According to transition-state theory on r²SCAN+rVV10, the reaction MoOCl3* + H2 → MoHOCl2* + HCl on model SiOCH surface (methylated a-SiO2, 2.8 Si-CH3 and 1.4 OH per nm²) bearing O-MoOCl3* formed from O-H* and MoOCl4 with release of HCl (1.45 nm² supercell, gas pressure 10 Pa) (remark: not checked against measurements; one patch of a glass that a learned potential made; the reference surface relaxed to a lower form; the slab may have a lower form) has a common logarithm of the net per-site reaction rate in s⁻¹ at 150 °C, competition from other reactions ignored of -11.3, a common logarithm of the net per-site reaction rate in s⁻¹ at 250 °C, competition from other reactions ignored of -8.7, a common logarithm of the net per-site reaction rate in s⁻¹ at 350 °C, competition from other reactions ignored of -6.9 and a common logarithm of the net per-site reaction rate in s⁻¹ at 450 °C, competition from other reactions ignored of -5.6.
According to transition-state theory on ωB97M-V//r²SCAN+rVV10, the reaction Ru(tmm)(CO)3 → Ru(tmm)(CO)2* + CO (Ru(tmm)(CO)3 = tricarbonyl(trimethylenemethane)ruthenium) at a full inhibitor layer of dichlorodimethylsilane (bound by SiMe2Cl2 + H* → SiC2H6Cl* + HCl; 2.6 per nm²), less one molecule per cell, on amorphous Si3N4 with 4.3 NH2 and 4.3 NH per 100 Å² of surface (1.16 nm² supercell, gas pressure 10 Pa) (remark: not checked against measurements; an unconfirmed saddle; its edge-sharing tetrahedra may be unusually reactive; one patch of a glass that a learned potential made; the slab has a lower form; with estimated vibrations) has a common logarithm of the net per-site reaction rate in s⁻¹ at 150 °C, competition from other reactions ignored of -13.8, a common logarithm of the net per-site reaction rate in s⁻¹ at 250 °C, competition from other reactions ignored of -11.2 and a common logarithm of the net per-site reaction rate in s⁻¹ at 350 °C, competition from other reactions ignored of -9.4.